rev-vdW-DF2//r²SCAN+rVV10 gives HfCl4 adsorbed on fluorinated anatase TiO2(001), with 4.7 terminal F per nm² (molecularly adsorbed at 0.78 per nm²) (remark: not checked against measurements; the real surface's reconstruction is left out) an adsorption energy (negative if bound) of -1.40 eV. HSE06-D3//r²SCAN+rVV10 gives OH adsorbed on bare monoclinic HfO2(-111) (coverage 0.76 per nm², intact) (remark: not checked against measurements) an adsorption energy (negative if bound) of -1.78 eV. HSE06-D3//r²SCAN+rVV10 predicts that iPrOH adsorbed on Si(100)-(2×1), with one Cl on each dimer atom (molecularly adsorbed at 0.85 per nm²) (remark: not checked against measurements) has an adsorption energy (negative if bound) of -0.28 eV. rev-vdW-DF2//r²SCAN+rVV10 gives Mn₂(CO)₁₀ adsorbed on the hydroxylated (0001) surface of α-Al₂O₃, with 15.3 bridging OH groups per nm² (molecularly adsorbed at 0.73 per nm²) (remark: not checked against measurements) an adsorption energy (negative if bound) of -0.51 eV. r²SCAN+rVV10//rev-vdW-DF2 gives atomic I adsorbed on Al-terminated θ-CuAl2(001) (remark: the same calculation in rev-vdW-DF2 missed its lab check) an adsorption energy E_ads (negative = bound) of -2.98 eV and a formation energy w.r.t. HI(g) + H₂(g) of -1.89 eV. rev-vdW-DF2//r²SCAN+rVV10 gives (benzene)(1,3-cyclohexadiene)ruthenium adsorbed on dried amorphous SiO2, with strained, exposed Si and 1.4 free OH per nm² (coverage 0.69 per nm², intact) (remark: the same calculation in r2SCAN+rVV10 missed its lab check; one small patch, and a learned potential made the glass; the surface is metastable, as it has a lower form) an adsorption energy (negative if bound) of -0.92 eV. vdW-DF2 predicts that SiMe3(OH) adsorbed on bare CoSi2(111), ending in a Si-Co-Si trilayer (molecularly adsorbed at 0.91 per nm²) (remark: not checked against measurements) has an adsorption energy (negative if bound) of -0.40 eV. RPBE//rev-vdW-DF2 gives MoOBr₂* on the Si-terminated hexagonal MoSi₂(101̄1) surface (remark: the same calculation in rev-vdW-DF2 missed its lab check) an adsorption energy E_ads (negative = bound) of -2.75 eV and a formation energy ΔEf with respect to solid molybdenum and gaseous HBr, H₂O and H₂ of -2.34 eV. r²SCAN+rVV10//rev-vdW-DF2 gives SiCl₂ on Mo(110) (remark: the same calculation in rev-vdW-DF2 missed its lab check) an adsorption energy E_ads (negative = bound) of -3.47 eV and an energy of formation from HCl(g), SiH₄(g) and H₂(g) of -3.39 eV. r²SCAN+rVV10//rev-vdW-DF2 gives SiCl3OC(CH3)(CHC(CH3)(O)) adsorbed on Co/Si-terminated CoSi(100) (remark: the same calculation in rev-vdW-DF2 missed its lab check; a lower, chelated state may have been missed; the slab's lower magnetic state isn't used) an adsorption energy E_ads (negative = bound) of -2.42 eV and a ΔEf (references: CH₄(g), H₂O(g), SiH₄(g), HCl(g), H₂(g)) of 0.62 eV. RPBE-D3//r²SCAN+rVV10 gives HfCl4 adsorbed on amorphous Si3N4 with 4.3 F and 4.3 NH per nm² (coverage 0.86 per nm², intact) (remark: not checked against measurements; one small patch, and a learned potential made the glass; the surface is metastable, as it has a lower form) an adsorption energy (negative if bound) of -0.86 eV. r²SCAN+rVV10//rev-vdW-DF2 predicts that CH₃NC(CH₃)NCH₂/RhAl(110) with mixed Al/Rh termination (remark: the same calculation in rev-vdW-DF2 missed its lab check) has an adsorption energy E_ads (negative = bound) of -2.86 eV and an energy of formation from CH₄(g), NH₃(g) and H₂(g) of 4.06 eV. RPBE-D3//r²SCAN+rVV10 predicts that Ti(NMe2)4 adsorbed on bare InP(110) (coverage 0.68 per nm², intact) (remark: the same calculation in r2SCAN+rVV10 missed its lab check) has an adsorption energy (negative if bound) of -1.14 eV. r²SCAN+rVV10//rev-vdW-DF2 predicts that CH₃OH coadsorbed with EtCp on Ir(111) (EtCp preadsorbed at 1.9 nm⁻²) (1.61 nm² of surface per periodic cell) (remark: the same calculation in rev-vdW-DF2 missed its lab check on clean surfaces) has an adsorption energy E_ads (negative = bound) of -0.67 eV. optB88-vdW//rev-vdW-DF2 predicts that O₂ adspecies on the Si termination of NbSi₂(101̄2) (remark: the same calculation in rev-vdW-DF2 missed its lab check; some starts fell apart, so it may be short-lived) has an adsorption energy E_ads (negative = bound) of -2.72 eV and a formation energy w.r.t. H₂O(g) + H₂(g) of 2.05 eV. rev-vdW-DF2//r²SCAN+rVV10 gives pyridine adsorbed on bare GaN(10-10) (molecularly adsorbed at 1.01 per nm²) (remark: not checked against measurements) an adsorption energy (negative if bound) of -1.53 eV. rev-vdW-DF2//r²SCAN+rVV10 gives atomic N adsorbed on diamond(100)-(2×1), with one H on each dimer atom (coverage 0.99 per nm²) (remark: not checked against measurements; at best metastable, as a reacted form is lower in r2SCAN+rVV10) an adsorption energy (negative if bound) of -0.11 eV and a binding energy relative to ½ N₂ (negative = more stable than ½ N₂) of 5.04 eV. vdW-DF2 gives OH adsorbed on the bare (110) facet of W (molecularly adsorbed at 0.88 per nm²) (remark: the same calculation in r2SCAN+rVV10 missed its lab check) an adsorption energy (negative if bound) of -3.94 eV. rev-vdW-DF2 predicts that TiCl4 adsorbed on Si-terminated C54-TiSi2(111) precovered with 5.9 Cl per nm² (1.36 nm² cell) (remark: this method missed its lab check on clean surfaces; the surface itself rearranges; the layer rearranges into a higher form than its reference, and a lower one may exist) has an adsorption energy E_ads (negative = bound) of -0.69 eV and a change in adsorption energy relative to the clean surface (positive = weaker binding) of 0.09 eV. HSE06-D3//r²SCAN+rVV10 predicts that pyridine adsorbed on bare hexagonal La2O3(0001) (molecularly adsorbed at 0.83 per nm²) has an adsorption energy (negative if bound) of -0.96 eV. HSE06-D3//r²SCAN+rVV10 gives SO₂ precursor or reactant on an unpassivated monoclinic ZrO₂(1̄11) surface (molecularly adsorbed at 0.75 per nm²) (remark: not checked against measurements) an adsorption energy (negative if bound) of -2.53 eV. rev-vdW-DF2//r²SCAN+rVV10 gives pyridine adsorbed on Ge(100)-(2×1), with one H on each dimer atom (molecularly adsorbed at 0.78 per nm²) (remark: not checked against measurements) an adsorption energy (negative if bound) of -0.26 eV. rev-vdW-DF2 gives CO adsorbed on the bare (111) facet of Rh (molecularly adsorbed at 1.01 per nm²) (remark: the same calculation in r2SCAN+rVV10 missed its lab check) an adsorption energy (negative if bound) of -2.08 eV. rev-vdW-DF2 predicts that CH₂CCH₂ adspecies on the Al termination of RuAl(100) (remark: this method missed its lab check) has an adsorption energy E_ads (negative = bound) of -1.77 eV and a formation energy w.r.t. CH₄(g) + H₂(g) of 2.94 eV.